First-principles data

With r2SCAN, we obtain for orthorhombic Ba4SbI4Cl in Immm, #71 an electron band mass of 0.50 m_0.
Calculations on tetragonal B4PAsSb2 in I-42m, #121 with r2SCAN yield an electron band mass of 0.31 m_0.
With r2SCAN+D3(BJ), we obtain for triclinic CuCdHgAs2O8 in P1, #1 an electron band mass of 0.34 m_0.
Calculations on orthorhombic MgHfO3 (magnesium hafnate) in Cmcm, #63 with mBEEF yield an electron band mass of 0.82 m_0.
With HSE06, we obtain for MgZn3TeS2Se in Amm2 an electron band mass of 0.17 m_0.
Calculations on orthorhombic Ba4AsBr2Cl3 in Imm2, #44 with PBEsol yield an electron band mass of 0.49 m_0.
Calculations on tetragonal LuScAs2O8 in I-4, #82 with mBEEF yield an electron band mass of 1.10 m_0.
With PBEsol+D3, we obtain for rhombohedral Ba2SrIn4O9 in R32, #155 an electron band mass of 0.26 m_0.
With LDA, we obtain for monoclinic Sn3TeSeI2 in Cm, #8 an electron band mass of 0.23 m_0.
With r2SCAN, we obtain for orthorhombic Zn6SeSTe4 in I222, #23 an electron band mass of 0.10 m_0.
With LDA, we obtain for rhombohedral TlPF6 (thallium hexafluorophosphate) in R-3, #148 an electron band mass of 0.68 m_0.
With mTASK, we obtain for triclinic Ca2Sb2O7 (calcium pyroantimonate) in P-1, #2 an electron band mass of 0.54 m_0.